intermetallic SrMg2Cd3 (P6/mmm)
functional: r2SCAN meta-GGA
principal plasma energy ratio ħω_p,mid/ħω_p,max: 0.91
solar absorptance of a flat surface: 30 %
visible light transmittance of a film 10 nm thick: 25 %
plasmonic quality factor −ε1/ε2 at 350 nm: 1.00
reflectivity at 350 nm: 64 %
reflectance difference between polarizations at 350 nm: 0 points

CaMgCoH6 (calcium magnesium cobalt hydride) (F-43m)
functional: r2SCAN meta-GGA
principal plasma energy ratio ħω_p,mid/ħω_p,max: 1
solar absorptance of a flat surface: 66 %
visible light transmittance of a film 200 nm thick: 18 %
plasmonic quality factor −ε1/ε2 at 555 nm: 0.00
reflectivity at 555 nm: 8 %

Ca7ZrIrZn (P4/nmm)
functional: r2SCAN meta-GGA
principal plasma energy ratio ħω_p,mid/ħω_p,max: 1
solar absorptance of a flat surface: 35 %
visible light transmittance of a film 10 nm thick: 59 %
plasmonic quality factor −ε1/ε2 at 633 nm: 1.18
reflectivity at 633 nm: 64 %
reflectance difference between polarizations at 633 nm: 2 points

TiPd3Pt4 (I4/mmm)
functional: r2SCAN meta-GGA
principal plasma energy ratio ħω_p,mid/ħω_p,max: 1
solar absorptance of a flat surface: 29 %
visible light transmittance of a film 10 nm thick: 15 %
plasmonic quality factor −ε1/ε2 at 800 nm: 0.46
reflectivity at 800 nm: 75 %
reflectance difference between polarizations at 800 nm: 2 points

LaNiO3 (lanthanum nickel oxide) (R-3c)
functional: r2SCAN meta-GGA
principal plasma energy ratio ħω_p,mid/ħω_p,max: 0.97
solar absorptance of a flat surface: 70 %
visible light transmittance of a film 200 nm thick: 0.00 %
plasmonic quality factor −ε1/ε2 at 555 nm: 0.00
reflectivity at 555 nm: 24 %
reflectance difference between polarizations at 555 nm: 3 points

Tl3TaS2 (thallium tantalum sulfide) (R3m)
functional: r2SCAN+rVV10
principal plasma energy ratio ħω_p,mid/ħω_p,max: 1
solar absorptance of a flat surface: 35 %
visible light transmittance of a film 10 nm thick: 50 %
plasmonic quality factor −ε1/ε2 at 633 nm: 1.02
reflectivity at 633 nm: 58 %
reflectance difference between polarizations at 633 nm: 50 points

Ti2O2N (Pmmn)
functional: r2SCAN meta-GGA
principal plasma energy ratio ħω_p,mid/ħω_p,max: 0.97
solar absorptance of a flat surface: 62 %
visible light transmittance of a film 200 nm thick: 2 %
plasmonic quality factor −ε1/ε2 at 555 nm: 0.00
reflectivity at 555 nm: 20 %
reflectance difference between polarizations at 555 nm: 17 points

intermetallic KTl15Bi4 (P4/mmm)
functional: r2SCAN+rVV10
principal plasma energy ratio ħω_p,mid/ħω_p,max: 1
solar absorptance of a flat surface: 28 %
visible light transmittance of a film 200 nm thick: 0.00 %
plasmonic quality factor −ε1/ε2 at 555 nm: 0.80
reflectivity at 555 nm: 70 %
reflectance difference between polarizations at 555 nm: 3 points

Al20Si4P15 (Pmma)
functional: r2SCAN meta-GGA
principal plasma energy ratio ħω_p,mid/ħω_p,max: 0.80
solar absorptance of a flat surface: 67 %
visible light transmittance of a film 200 nm thick: 0.00 %
plasmonic quality factor −ε1/ε2 at 555 nm: 0.00
reflectivity at 555 nm: 30 %
reflectance difference between polarizations at 555 nm: 14 points

Sr4Ni3H12 (strontium nickel hydride) (Im-3m)
functional: r2SCAN meta-GGA
principal plasma energy ratio ħω_p,mid/ħω_p,max: 0.91
solar absorptance of a flat surface: 49 %
visible light transmittance of a film 200 nm thick: 20 %
plasmonic quality factor −ε1/ε2 at 555 nm: 0.00
reflectivity at 555 nm: 6 %

TiW5Re4 (R-3m)
functional: r2SCAN meta-GGA
principal plasma energy ratio ħω_p,mid/ħω_p,max: 1
solar absorptance of a flat surface: 36 %
visible light transmittance of a film 10 nm thick: 23 %
plasmonic quality factor −ε1/ε2 at 633 nm: 0.00
reflectivity at 633 nm: 50 %
reflectance difference between polarizations at 633 nm: 3 points

Li6GeSbSe2 (I4/mmm)
functional: r2SCAN meta-GGA
principal plasma energy ratio ħω_p,mid/ħω_p,max: 1
solar absorptance of a flat surface: 47 %
visible light transmittance of a film 10 nm thick: 76 %
plasmonic quality factor −ε1/ε2 at 633 nm: 0.87
reflectivity at 633 nm: 56 %
reflectance difference between polarizations at 633 nm: 53 points

PtGe4 (Ccce)
functional: r2SCAN meta-GGA
principal plasma energy ratio ħω_p,mid/ħω_p,max: 0.86
solar absorptance of a flat surface: 35 %
visible light transmittance of a film 10 nm thick: 12 %
plasmonic quality factor −ε1/ε2 at 633 nm: 0.03
reflectivity at 633 nm: 64 %
reflectance difference between polarizations at 633 nm: 4 points

intermetallic Mg2Ga (Pnnm)
functional: r2SCAN meta-GGA
principal plasma energy ratio ħω_p,mid/ħω_p,max: 0.89
solar absorptance of a flat surface: 22 %
visible light transmittance of a film 10 nm thick: 11 %
plasmonic quality factor −ε1/ε2 at 633 nm: 1.07
reflectivity at 633 nm: 81 %
reflectance difference between polarizations at 633 nm: 3 points

Sc4Si7 (scandium silicide) (Fmm2)
functional: r2SCAN meta-GGA
principal plasma energy ratio ħω_p,mid/ħω_p,max: 0.98
solar absorptance of a flat surface: 39 %
visible light transmittance of a film 10 nm thick: 18 %
plasmonic quality factor −ε1/ε2 at 633 nm: 0.04
reflectivity at 633 nm: 60 %
reflectance difference between polarizations at 633 nm: 4 points

Zr6BeAl3C8 (zirconium beryllium aluminum carbide) (Pm)
functional: r2SCAN+rVV10
principal plasma energy ratio ħω_p,mid/ħω_p,max: 0.99
solar absorptance of a flat surface: 55 %
visible light transmittance of a film 10 nm thick: 54 %
plasmonic quality factor −ε1/ε2 at 633 nm: 0.12
reflectivity at 633 nm: 43 %
reflectance difference between polarizations at 633 nm: 28 points